With hybrid DFT (HSE06), we obtain for montroseite vanadium(III) oxyhydroxide a theoretical bandgap of 2.40 eV.

With r2SCAN+D4, we obtain for P2H4S (space group Cmcm) a theoretical bandgap of 2.01 eV.

Calculations on tetragonal LiCr2O4 (space group P4_122) with r2SCAN+U yield a ΔEf of -2.19 eV atom⁻¹.

Calculations on Sc3BC4 (space group Immm) with DFT (r2SCAN) yield a net spin moment of 0.00 μB/atom.